{"formula": "(110)Si/SiO2 structure", "case": "Si atom (bonded to 2 O at 1.61 to 1.62 Å, 1 N at 1.70 Å and 1 Si at 2.33 Å; bonded to the added N; 1.3 Å into the amorphous SiO2 from the interface) at a Si dangling bond (backed by two O and one Si) with added NH2 (charge 0; 1.7 Å into the amorphous SiO2 from the interface) in a stack", "xc": "r2SCAN ΔSCF on HSE06 geometries", "remark": "atoms' shifts narrowly missed their lab check; one small model of the interface; the frozen core made Si's shifts 12% too large in test molecules; includes this model's interface dipole", "ΔBE(Si 2p) vs. the interior mean of defect-free Si [eV]": 2.11}
{"formula": "orthorhombic Hf0.5Zr0.5O2(100) on amorphous SiO2", "case": "Si atom (bonded to 4 O at 1.59 to 1.82 Å; 2.9 Å from the defect's centre; 6.1 Å into the amorphous SiO2 from the other interface) at an O vacancy (charge +2; 4.6 Å into the amorphous SiO2 from the interface) in a stack", "xc": "PBEsol ΔSCF on HSE06 geometries", "remark": "atoms' shifts narrowly missed their lab check; one small model of the interface; the alloy is an ordered stand-in; atoms move off their sites; the frozen core made Si's shifts 12% too large in test molecules; not converged with the cell's size", "Si 2p binding energy shift relative to the average inside the defect-free amorphous SiO2 [eV]": 1.42, "initial-state contribution to the Si 2p core-level shift relative to the mean line position inside defect-free amorphous SiO2 [eV]": 1.47}
{"formula": "zinc blende SiGe", "case": "Pt-on-Si substitution, an ordered alloy, charge -2, atom: Si with 4 Ge at 2.34 to 2.40 Å, 4.0 Å from the defect", "xc": "PBEsol ΔSCF on r2SCAN geometries", "remark": "such values missed their lab check; metastable, as the same atoms form a lower defect; the ground state's spin is unsure; one k-point can split like atoms by about 0.3 eV; the frozen core may make Si's shifts 10 to 20% too large", "Si 2p core-level shift relative to the perfect crystal [eV]": -0.64}
{"formula": "HfO2/SiO2 on Si0.75Ge0.25(001) strained to Si", "case": "Si atom (bonded to 1 H at 1.49 Å, 2 Si at 2.35 to 2.36 Å and 1 Ge at 2.40 Å; bonded to the added H; 1.5 Å into the Si0.75Ge0.25 from the Si0.75Ge0.25/SiO2 interface at the channel's upper face) at a Si vacancy with added H (charge 0; spin moment 1 μB; 2.7 Å into the Si0.75Ge0.25 from the Si0.75Ge0.25/SiO2 interface at the channel's upper face) in a stack", "xc": "r2SCAN ΔSCF on HSE06 geometries", "remark": "atoms' shifts narrowly missed their lab check; one small model of the interface; the alloy is an ordered stand-in; the mean of any spin-split line; the frozen core made Si's shifts 12% too large in test molecules", "XPS binding-energy shift of Si 2p from the same atom's defect-free value [eV]": -0.05}
{"formula": "nitrided 4H-SiC(11-20)/SiO2 stack", "case": "Si atom (bonded to 3 O at 1.60 to 1.66 Å and 1 C at 1.91 Å; 4.6 Å from the defect's centre; 0.8 Å into the amorphous SiO2 from the interface) at interstitial H (charge +1; at the interface) in a stack", "xc": "HSE06 ΔSCF", "remark": "atoms' shifts narrowly missed their lab check; one small model of the interface; the frozen core made Si's shifts 12% too large in test molecules; includes this model's interface dipole", "shift in the silicon 2p core-electron binding energy from its mean inside the pristine 4H-SiC [eV]": 2.42}
{"formula": "film of SiO2 on (001) Si0.75Ge0.25 fully strained to Si", "case": "Si atom (bonded to 3 Si at 2.34 to 2.35 Å and 1 Ge at 2.41 Å; 2.4 Å from the defect's centre; 7.5 Å into the Si0.75Ge0.25 from the interface) at interstitial H (charge -1; 8.7 Å into the Si0.75Ge0.25 from the interface) in a stack", "xc": "PBEsol ΔSCF on HSE06 geometries", "remark": "atoms' shifts narrowly missed their lab check; one small model of the interface; the alloy is an ordered stand-in; the frozen core made Si's shifts 12% too large in test molecules", "Si 2p binding energy shift referenced to the average in the interior of defect-free Si0.75Ge0.25 [eV]": -0.35, "initial-state part of ΔE_B(Si 2p) w.r.t. the mean E_B of interior sites in Si0.75Ge0.25 with the defect absent [eV]": -0.35, "core-hole relaxation part of the Si 2p chemical shift with respect to the mean line inside the defect-free Si0.75Ge0.25 [eV]": 0.00}
{"formula": "coherent Si0.5Ge0.5/Si(001) heterostructure with Si0.5Ge0.5 strained to the substrate", "case": "Si atom (bonded to 1 H at 1.64 Å, 3 Si at 2.33 to 2.34 Å and 1 Ge at 2.56 Å; bonded to the added H; 0.4 Å into the Si0.5Ge0.5 from the interface) at interstitial H (charge -1; 0.5 Å into the Si from the interface) in a stack", "xc": "r2SCAN ΔSCF on HSE06 geometries", "remark": "atoms' shifts narrowly missed their lab check; one small model of the interface; the frozen core made Si's shifts 12% too large in test molecules", "XPS binding-energy shift of Si 2p from the same atom's defect-free value [eV]": -0.44}
{"formula": "zircon-type hafnium silicate", "case": "Cu-on-Hf substitution, charge -3, atom: Si with 4 O at 1.59 to 1.65 Å, 3.0 Å from the defect", "xc": "r2SCAN ΔSCF", "remark": "such values missed their lab check; the frozen core may make Si's shifts 10 to 20% too large", "Si 2p core-level shift relative to the perfect crystal [eV]": -1.34, "initial-state contribution to the Si 2p core-level shift relative to the perfect crystal [eV]": -1.33, "core-hole screening component of the silicon 2p XPS chemical shift vs. the defect-free crystal [eV]": -0.01}
{"formula": "HfO2-on-SiO2 dielectric stack on the (001) surface of silicon", "case": "Si atom (bonded to 1 O at 1.62 Å and 3 Si at 2.33 to 2.35 Å; bonded to the added O; 2.8 Å into the Si from the Si/SiO2 interface at the channel's upper face) at interstitial O (charge 0; 3.5 Å into the Si from the Si/SiO2 interface at the channel's upper face) in a stack", "xc": "HSE06 ΔSCF", "remark": "atoms' shifts narrowly missed their lab check; one small model of the interface; the frozen core made Si's shifts 12% too large in test molecules", "XPS binding-energy shift of Si 2p from the same atom's defect-free value [eV]": 0.58}
{"formula": "SiO2 on the Si3N4 substrate", "case": "Si atom (bonded to 4 N at 1.66 to 1.84 Å; 2.9 Å from the defect's centre; 4.5 Å into the amorphous Si3N4 from the other interface) at a Si dangling bond (backed by three N) with Sb in place of the Si (charge 0; 6.6 Å into the amorphous Si3N4 from the interface) in a stack", "xc": "PBEsol ΔSCF on HSE06 geometries", "remark": "atoms' shifts narrowly missed their lab check; one small model of the interface; the frozen core made Si's shifts 12% too large in test molecules", "XPS binding-energy shift of Si 2p from the same atom's defect-free value [eV]": -0.21, "initial-state Si 2p binding energy shift relative to the same atom in the defect-free structure [eV]": -0.16, "final-state component of the Si 2p CLS vs. the same atom in the defect-free cell [eV]": -0.05}
{"formula": "SiO2/GaN(1-100)", "case": "Si atom (bonded to 3 O at 1.58 to 1.71 Å and 1 N at 1.82 Å; 2.7 Å from the defect's centre; 0.9 Å into the amorphous SiO2 from the interface) at an O vacancy (charge +2; 1.4 Å into the amorphous SiO2 from the interface) in a stack", "xc": "HSE06 ΔSCF", "remark": "atoms' shifts narrowly missed their lab check; one small model of the interface; the frozen core made Si's shifts 12% too large in test molecules", "XPS binding-energy shift of Si 2p from the same atom's defect-free value [eV]": 1.28}
{"formula": "cubic Y2O3", "sg": "Ia-3", "case": "Si on Y's site next to a vacancy of O, charge -3, on the Y site with 6 O at 2.25 to 2.33 Å, atom: Si with 1 O at 1.77 Å and 4 Y at 2.82 to 2.99 Å, part of the defect", "xc": "PBEsol ΔSCF on r2SCAN geometries", "remark": "such values missed their lab check; the frozen core may make Si's shifts 10 to 20% too large", "Si 2p XPS chemical shift vs. Si on the Y site (q = +1) [eV]": -4.62}
{"formula": "atomistic model 2 of the all-amorphous SiO2-on-InGaZnO4 stack", "case": "Si atom (bonded to 3 O at 1.63 to 1.64 Å and 1 N at 1.70 Å; bonded to the added N; 5.7 Å into the amorphous SiO2 from the other interface) at an O vacancy with added NH (charge 0; 6.3 Å into the amorphous SiO2 from the interface) in a stack", "xc": "PBEsol ΔSCF on HSE06 geometries", "remark": "atoms' shifts narrowly missed their lab check; one small model of the interface; the frozen core made Si's shifts 12% too large in test molecules", "Si 2p binding energy shift relative to the average inside the defect-free amorphous SiO2 [eV]": -0.13, "initial-state contribution to the Si 2p core-level shift relative to the mean line position inside defect-free amorphous SiO2 [eV]": -0.02, "final-state term in ΔE_B(Si 2p), taking the interior mean of the defect-free amorphous SiO2 as zero [eV]": -0.11}
{"formula": "4H-silicon carbide", "case": "antisite C on the Si sublattice adjacent to a F-on-C substitution, 4H polytype, charge -1, on the C site with 4 Si at 1.88 to 1.90 Å and the Si site with 4 C at 1.89 to 1.90 Å, atom: Si with 1 F at 1.62 Å and 3 C at 1.83 to 1.86 Å, 1.6 Å from the defect", "xc": "PBEsol ΔSCF on r2SCAN geometries", "remark": "such values missed their lab check; the frozen core may make Si's shifts 10 to 20% too large", "ΔE_B(Si 2p) relative to the same site in the perfect lattice [eV]": 0.32, "Si 2p core-level shift with respect to the site-averaged pristine bulk value [eV]": 0.30}
{"formula": "a-SiO2 between two TaN(001) contacts (4.0 extra O/nm²)", "case": "Si atom (bonded to 3 O at 1.63 to 1.65 Å and 1 N at 1.69 Å; bonded to the added N; 2.9 Å into the amorphous SiO2 from the electrode's outer plane) at interstitial N (2.0 Å into the amorphous SiO2 from the electrode's outer plane) in a stack", "xc": "r2SCAN ΔSCF", "remark": "atoms' shifts narrowly missed their lab check; one small model of the interface; atoms move off their sites; the frozen core made Si's shifts 12% too large in test molecules", "XPS binding-energy shift of Si 2p from the same atom's defect-free value [eV]": -0.96}
{"formula": "boron nitride (BN)", "sg": "F-43m, No. 216", "case": "S-on-N substitution adjacent to a Si-on-B substitution, charge 0, atom: Si with 3 N at 1.64 to 1.74 Å, 1 B at 1.92 Å and 1 S at 2.12 Å, part of the defect", "xc": "PBEsol ΔSCF on r2SCAN geometries", "remark": "such values missed their lab check; the frozen core may make Si's shifts 10 to 20% too large", "Si 2p XPS chemical shift vs. Si on the B site (q = +1) [eV]": -2.73}
{"formula": "amorphous SiO2 with an amorphous Al2O3 overlayer", "case": "Si atom (bonded to 4 O at 1.58 to 1.81 Å; 2.4 Å from the defect's centre; 4.5 Å into the amorphous SiO2 from the interface) at an O vacancy (charge +2; 2.9 Å into the amorphous SiO2 from the interface) in a stack", "xc": "PBEsol ΔSCF on HSE06 geometries", "remark": "atoms' shifts narrowly missed their lab check; one small model of the interface; a final state kept from drawing electrons into an empty level; the frozen core made Si's shifts 12% too large in test molecules", "XPS binding-energy shift of Si 2p from the same atom's defect-free value [eV]": 2.60, "initial-state Si 2p binding energy shift relative to the same atom in the defect-free structure [eV]": 2.65, "final-state component of the Si 2p CLS vs. the same atom in the defect-free cell [eV]": -0.05}
{"formula": "(001)Si/HfO2 structure", "case": "Si atom (bonded to 1 O at 1.64 Å and 3 Si at 2.33 to 2.42 Å; bonded to the added O; 0.7 Å into the Si from the interface) at a Si dangling bond (backed by three Si) with added OH (charge 0; 0.5 Å into the amorphous HfO2 from the interface) in a stack", "xc": "HSE06 ΔSCF", "remark": "atoms' shifts narrowly missed their lab check; one small model of the interface; the frozen core made Si's shifts 12% too large in test molecules", "ΔBE(Si 2p) vs. the interior mean of defect-free Si [eV]": 0.58}
{"formula": "amorphous SiO2 with an amorphous ZrO2 overlayer", "case": "Si atom (bonded to 1 H at 1.44 Å and 3 O at 1.60 to 1.64 Å; bonded to the added H; 3.0 Å into the amorphous SiO2 from the interface) at interstitial H (charge -1; 2.5 Å into the amorphous SiO2 from the interface) in a stack", "xc": "r2SCAN ΔSCF on HSE06 geometries", "remark": "atoms' shifts narrowly missed their lab check; one small model of the interface; the frozen core made Si's shifts 12% too large in test molecules; not converged with the cell's size", "XPS binding-energy shift of Si 2p from the same atom's defect-free value [eV]": -0.88}
{"formula": "HfO2/SiO2 on Si0.5Ge0.5(001) strained to Si", "case": "Si atom (bonded to 1 F at 1.60 Å, 1 O at 1.65 Å, 1 Si at 2.32 Å and 1 Ge at 2.33 Å; bonded to the added F; 0.8 Å into the Si0.5Ge0.5 from the Si0.5Ge0.5/SiO2 interface at the channel's upper face) at a Si dangling bond (backed by one Ge, one O and one Si) with added F (charge 0; 0.2 Å into the Si0.5Ge0.5 from the Si0.5Ge0.5/SiO2 interface at the channel's upper face) in a stack", "xc": "HSE06 ΔSCF", "remark": "atoms' shifts narrowly missed their lab check; one small model of the interface; the alloy is an ordered stand-in; the frozen core made Si's shifts 12% too large in test molecules", "XPS binding-energy shift of Si 2p from the same atom's defect-free value [eV]": 0.93}
{"formula": "(001)Si/Si2N2O structure", "case": "Si atom (bonded to 1 O at 1.67 Å and 3 N at 1.69 to 1.71 Å; 1.6 Å from the defect's centre; 1.4 Å into the amorphous Si2N2O from the interface) at an N vacancy (charge +1; 0.7 Å into the amorphous Si2N2O from the interface) in a stack", "xc": "HSE06 ΔSCF", "remark": "atoms' shifts narrowly missed their lab check; one small model of the interface; atoms move off their sites; the frozen core made Si's shifts 12% too large in test molecules", "XPS binding-energy shift of Si 2p from the same atom's defect-free value [eV]": 0.52}
{"formula": "hexagonal La2O3", "sg": "P-3m1", "case": "Si on La's site next to interstitial H, charge 0, atom: Si with 4 O at 1.65 to 1.68 Å, part of the defect", "xc": "r2SCAN ΔSCF", "remark": "such values missed their lab check; the frozen core may make Si's shifts 10 to 20% too large", "Si 2p XPS chemical shift vs. Si on the La site (q = +1) [eV]": -0.05, "initial-state contribution to the Si 2p core-level shift relative to substitutional Si on the La site in charge state +1 [eV]": -0.04, "Si 2p XPS shift due to final-state effects (referenced to silicon substituting for lanthanum in the +1 charge state) [eV]": -0.01}
{"formula": "Hf0.5Zr0.5O2-on-SiO2 dielectric stack on the (001) surface of silicon", "case": "Si atom (bonded to 4 Si at 2.34 to 2.35 Å; 2.7 Å from the defect's centre; 7.1 Å into the Si from the Si/SiO2 interface at the channel's lower face) at interstitial H (charge -1; 7.4 Å into the Si from the Si/SiO2 interface at the channel's lower face) in a stack", "xc": "r2SCAN ΔSCF on HSE06 geometries", "remark": "atoms' shifts narrowly missed their lab check; one small model of the interface; the frozen core made Si's shifts 12% too large in test molecules", "ΔBE(Si 2p) vs. the interior mean of defect-free Si [eV]": -0.43}